Ti2Au2In (P4/mbm, tetragonal)
functional: r2SCAN+SOC
mL(Ti) with spins along the a direction: 0.016 μ_B

CoFeS4 (P2/m, monoclinic)
functional: r2SCAN+SOC
Co orbital moment for magnetization along [0.85 0 1]: 0.046 μ_B
Fe orbital moment for magnetization along [0.85 0 1]: 0.002 μ_B
Co orbital moment for magnetization along [1 0 −0.57]: 0.030 μ_B
Fe orbital moment for magnetization along [1 0 −0.57]: 0.009 μ_B

MoCr2Si (P4_2/mmc, tetragonal)
functional: r2SCAN+SOC
orbital moment μL of Cr with magnetisation parallel to [1 −1 0]: -0.008 μ_B
orbital moment μL of Cr with magnetisation parallel to [110]: -0.005 μ_B

GdScO3 (R-3c, rhombohedral)
functional: r2SCAN+SOC
gadolinium orbital moment m_orb for S ∥ c: 0.014 μ_B
mL(Gd) with spins along the a direction: 0.015 μ_B

FePd8Pt2 (C2/m)
functional: r2SCAN+SOC
Fe orbital moment for magnetization along [−0.55 0 1]: 0.064 μ_B
Pt orbital moment for magnetization along [−0.55 0 1]: 0.116 μ_B
μ_orb of Fe (spins ∥ b): 0.062 μ_B
μ_orb of Pt (spins ∥ b): 0.121 μ_B

TaCo9Al2 (P4/mmm, tetragonal)
functional: r2SCAN+SOC
tantalum orbital moment m_orb for S ∥ c: 0.022 μ_B
mL(Ta) with spins along the a direction: 0.028 μ_B

Fe2Ir3 (R-3m)
functional: r2SCAN+SOC
mL(Fe) with spins along the a direction: 0.085 μ_B

Sc3MnZn2 (P4/mmm, tetragonal)
functional: r2SCAN+SOC
manganese orbital moment m_orb for S ∥ c: 0.012 μ_B
mL(Mn) with spins along the a direction: 0.012 μ_B

MnPt9Ga2 (P4/mmm, tetragonal)
functional: r2SCAN+SOC
manganese orbital moment m_orb for S ∥ c: 0.024 μ_B
mL(Mn) with spins along the a direction: 0.031 μ_B

MnSn2S4 (Cmmm, orthorhombic)
functional: r2SCAN+SOC
μ_orb of Mn (spins ∥ b): 0.002 μ_B
mL(Mn) with spins along the a direction: 0.003 μ_B

ScMnB4 (Pbam)
functional: r2SCAN+SOC
manganese orbital moment m_orb for S ∥ c: 0.019 μ_B
μ_orb of Mn (spins ∥ b): -0.001 μ_B

WFeRhIr (I-4m2, tetragonal)
functional: r2SCAN+SOC
tungsten orbital moment m_orb for S ∥ c: 0.023 μ_B
rhodium orbital moment m_orb for S ∥ c: -0.005 μ_B
iridium orbital moment m_orb for S ∥ c: 0.004 μ_B
mL(W) with spins along the a direction: -0.002 μ_B

Fe2Ni8Si (C2/m, monoclinic)
functional: r2SCAN+SOC
μ_orb of Fe (spins ∥ b): 0.052 μ_B
μ_orb of Si (spins ∥ b): -0.002 μ_B
Fe orbital moment for magnetization along [−0.40 0 1]: 0.052 μ_B
Si orbital moment for magnetization along [−0.40 0 1]: -0.002 μ_B

LaYMn4Si4 (P4/mmm, tetragonal)
functional: r2SCAN+SOC
manganese orbital moment m_orb for S ∥ c: 0.006 μ_B
mL(Mn) with spins along the a direction: 0.012 μ_B

FePd4Zn3 (P4/mmm, tetragonal)
functional: r2SCAN+SOC
iron orbital moment m_orb for S ∥ c: 0.079 μ_B
mL(Fe) with spins along the a direction: 0.050 μ_B

Sr2Cr2OSe2F2 (I4/mmm, tetragonal)
functional: r2SCAN+SOC
chromium orbital moment m_orb for S ∥ c: -0.014 μ_B
mL(Cr) with spins along the a direction: -0.006 μ_B

Y2Co3Al (P6_3/mmc, hexagonal)
functional: r2SCAN+SOC
yttrium orbital moment m_orb for S ∥ c: -0.006 μ_B
mL(Y) with spins along the a direction: -0.013 μ_B

NbWMn4 (F-43m, cubic)
functional: r2SCAN+SOC
μ_orb of Mn (spins ∥ b): 0.018 μ_B
manganese orbital moment m_orb for S ∥ c: 0.008 μ_B

Cr3Ru (P4/mmm, tetragonal)
functional: r2SCAN+SOC
ruthenium orbital moment m_orb for S ∥ c: 0.067 μ_B
mL(Ru) with spins along the a direction: 0.084 μ_B

Sc2MnSi2 (C2/m, monoclinic)
functional: r2SCAN+SOC
μ_orb of Mn (spins ∥ b): 0.013 μ_B
Mn orbital moment for magnetization along [1 0 0.87]: 0.010 μ_B

Zr2TaFe (P4mm, tetragonal)
functional: r2SCAN+SOC
mL(Ta) with spins along the a direction: -0.017 μ_B

Y2MgCo2 (C2/c, monoclinic)
functional: r2SCAN+SOC
Y orbital moment for magnetization along [0.49 0 1]: -0.015 μ_B
Co orbital moment for magnetization along [0.49 0 1]: 0.068 μ_B

SrFe6Ge6 (P6/mmm)
functional: r2SCAN+SOC
iron orbital moment m_orb for S ∥ c: 0.062 μ_B
mL(Fe) with spins along the a direction: 0.062 μ_B

Fe6ZnGe (P-6m2, hexagonal)
functional: r2SCAN+SOC
zinc orbital moment m_orb for S ∥ c: -0.002 μ_B
mL(Zn) with spins along the a direction: -0.003 μ_B